DFT results

Ti4Fe3Cu (space group Im-3m), (321) surface by r2SCAN meta-GGA => surface formation energy 2.3 J/m2
AgAlO6Ti2 (space group C2/m, #12) by r2SCAN meta-GGA => enthalpy of formation -2.8 eV atom⁻¹